{"formula": "GaSnSe", "sg": "R-3m", "xc": "r2SCAN+rVV10", "bulk modulus B [GPa]": 28}
{"formula": "Ti2ZnC", "sg": "P63/mmc", "xc": "r²SCAN", "bulk modulus B [GPa]": 133}
{"formula": "Y3N2", "sg": "R-3m", "xc": "r2SCAN+rVV10", "bulk modulus B [GPa]": 102}
{"formula": "Fr2Np2O7", "sg": "C2/m", "xc": "r²SCAN", "bulk modulus B [GPa]": 51}
{"formula": "Rh3Te8", "sg": "R-3", "xc": "r2SCAN+rVV10", "bulk modulus B [GPa]": 72}
{"formula": "Hf2Pt", "sg": "I4/mmm", "xc": "r²SCAN", "bulk modulus B [GPa]": 161}
{"formula": "Hf6Ga2As", "sg": "P-62m", "xc": "r²SCAN", "bulk modulus B [GPa]": 135}
{"formula": "TeO3", "sg": "P6322", "xc": "r²SCAN", "bulk modulus B [GPa]": 161}